Calculated properties

Formula; Space group; Case; Functional; (S²σ/τ)_max at T = 300 K [×10¹⁰ W/(m K² s)]; (S²σ/τ)_max at T = 600 K [×10¹⁰ W/(m K² s)]; (S²σ/τ)_max at T = 900 K [×10¹⁰ W/(m K² s)]
orthorhombic strontium yttrium gallium oxide SrYGa3O7; Cmm2; holes in the valence band; HSE06 + spin-orbit coupling; 12; 14; 15